Simulation summary

At the r2SCAN+rVV10 level, the reaction Ru(dmbd)(CO)3 → Ru(dmbd)(CO)2* + CO (Ru(dmbd)(CO)3 = tricarbonyl(2,3-dimethylbutadiene)ruthenium) at a full inhibitor layer of trimethoxy(propyl)silane (bound by Si(nPr)(OMe)3 + H* → SiC5H13O2* + CH4O; 2.8 per nm²) on a-SiO$_{2}$ (4.1 OH/nm²) (1.45 nm² of surface per supercell) (remark: not checked against measurements; from a constrained structure, not a true saddle; one patch of a glass that a learned potential made; the slab has a lower form) shows an energy of the transition state with respect to the separated reactants of 4.21 eV and an activation energy from the adsorbed state of 4.81 eV.